1. orthorhombic Zr₆NiSi₅ (Amm2), middle pair: DFT (r2SCAN) d_min(Ni–Ni) 3.727 Å
2. Mg10NiRh7Bi2 (Imm2), middle pair: DFT (r2SCAN) d_min(Ni–Ni) 4.323 Å